Simulation summary

## V_N near the a-Al$_{2}$O$_{3}$/a-Si$_{3}$N$_{4}$ interface, 3.1 Å into the amorphous Si3N4 from interface 2, at a site bonded to 3 Si
HSE06 results
remark: one site in one model; a metastable level; the glass itself may hold the carrier; the carrier is trapped on other atoms nearby; this method missed its lab check; includes rebonding
Franck–Condon (vertical) transition level from charge +3 to +2, above E$_{v}$ of a-Si$_{3}$N$_{4}$: 2.81 eV
E$_{relax}$ after vertical transition (+3 → +2): 2.40 eV
ΔQ = (Σ m$_{i}$ ΔR_i²)^½ between charge states +3 and +2: 7.4 amu^½ Å